## AlN(0001) with three NH₂ and one NH₃ per four surface Al atoms (one adsorbate on each), band of the wag of NH2 bonded to Al (mixed with the torsion of NH2 bonded to Al; motion of the slab's own bonds; the 3rd highest in wavenumber of 3 such; 6 modes per cell), 1.0 nm² per periodic cell
PBEsol results
remark: the slab has an unscreened polarization field
intensity-weighted average harmonic wavenumber: 576 cm-1

## bare Cu(111), reaction RuO4 → RuO3* + O* at a full inhibitor layer of diethyl sulfide (bound by Et2S → C4H9S* + ½ H2; 2.7 per nm²), 1.48 nm² cell
rev-vdW-DF2//r²SCAN+rVV10 results
remark: not checked against measurements; the inhibitors move aside, over an unknown barrier
reaction energy from the separated reactants to the adsorbed products: -2.06 eV

## protolysis reaction WCl₆(g) + CH₃CH(CH₃)OH(g) → W(CH₃CH(CH₃)O)Cl₅(g) + HCl(g)
PBE0-D3(BJ)//ωB97X-D3(BJ) (ωB97X-V for some structures) results
remark: the same calculation in ωB97M-V missed its lab check on activation energies
ΔH‡(298 K) relative to separated reactants on the singlet surface: 60.6 kJ mol⁻¹

## adsorbate-free Rh (111) facet, O atom (bonded to C and Al, and to Rh of the surface) of intact adsorbed AlMe2(OiPr), adsorbate coverage of 1.01 per nm²
r²SCAN ΔSCF on r²SCAN+rVV10 geometries results
remark: its lab check passed, but had no case like this; partly dissociated, with a bond stretched by over 18%; at best metastable, as a reacted form is lower
O 1s core-level binding energy relative to EF (calibrated against one experimental peak): 531.01 eV

## otherwise H-covered Ge(001)-2×1, with its top layer of Si, band of the Si-H stretch of SiH bonded to Cl and two Ge (one mode per cell) at the reacting site before the step Cl* + H* → HCl(g) (with both atoms from the first of two neighbouring top atoms that aren't dimerised (SiH-Cl and SiH-H); each site atom also has an outer H), 2.6 nm² per periodic cell
r²SCAN+rVV10 results
remark: not checked against measurements; this method's intensities are noisy on Si and Ge, and weak ones by twofold or more
IR intensity per cell with the field normal to the surface: 0.3 km/mol

## gaseous Rh(CO)(PH3), name: carbonyl(phosphine)rhodium
ωB97X-D3(BJ) results
charge on the Rh atom from Hirshfeld population analysis (HPA): -0.04 e
Hirshfeld fragment charge of CO: -0.10 e
net charge on coordinated phosphine from Hirshfeld population analysis: 0.13 e
Rh Hirshfeld spin population: 1.02
Hirshfeld spin on the bound CO: -0.02
integrated Hirshfeld spin density on the phosphine ligand: 0.00

## gas-phase dissociative ionization e⁻ + TaF4(OiPr) → TaF3(OiPr)⁺ + F + 2 e⁻
PBE0-D3(BJ)//ωB97X-D3(BJ) results
remark: not checked against measurements
thermochemical threshold at 0 K: 12.31 eV

## [11̄00](112̄3) symmetric tilt GB (tilt axis, then GB plane) in hcp Zr
r²SCAN + Landauer transport results
remark: this method missed its lab check; a lower structure may exist
ASR (area-specific resistance): 4.23 fΩ m²
average probability of electron reflection: 69.5 %
G/A (Landauer): 0.1642 ×10¹⁵ S/m²

## free-standing (100) slab of monoclinic (P21/c) ZrO₂ with 6 cation layers, HF adsorbed on both faces, 1 per 28 Å² on each
r²SCAN+rVV10 results
remark: not checked against measurements
percent change in the distance between cation planes 1 and 2 with respect to the bulk (counting inward from each surface and averaging the two): 0.4 %
percent change in the distance between cation planes 2 and 3 with respect to the bulk (counting inward from each surface and averaging the two): 0.1 %
percent change in the distance between cation planes 3 and 4 with respect to the bulk (counting inward from each surface and averaging the two): -0.2 %

## Rh2Si in Pnma, 0.2 at.% excess Rh
r²SCAN + dilute-defect thermodynamics results
remark: this method missed its lab check on diffusion in compounds
Ea,eff for V_Rh-mediated diffusion along [001] at 300 °C (formation + migration): 3.43 eV
effective activation energy for diffusion along c via the Si antisite-vacancy pair at 300 °C (formation + migration): 6.97 eV
effective activation energy of Rh interstitial diffusion along the c axis at 300 °C (formation + migration): 4.21 eV
effective activation energy of Si interstitial diffusion along the c axis at 300 °C (formation + migration): 5.99 eV

## a rearranged form of bare monoclinic HfO2(001), after replacing 5.7 O per nm² by 2 F each, 1.05 nm² cell
r²SCAN+rVV10 results
remark: from a provisional projection
initial mean ICOHP of intact Hf–O backbonds, surface Hf later bonded to 2 added F: -4.90 eV
back-bond strength as mean ICOHP after modification, intact Hf–O bonds of surface Hf bonded to 2 added F: -4.99 eV

## 4H-SiC in P63mc, As on Si's site next to O on C's site, in its lowest form at each charge
r2SCAN results
remark: not checked against measurements
lowest principal value of the force dipole tensor at defect charge q = +1, Fermi level at the top of the valence band (positive when it dilates the crystal): -3.6 eV
intermediate principal double-force moment of the defect (elastic dipole, positive = expansive), charge +1, Fermi level at the top of the valence band: 1.5 eV
highest principal component of the elastic dipole tensor, P_max (charge state +1, Fermi level at the valence band maximum, positive for expansion of the host): 20.2 eV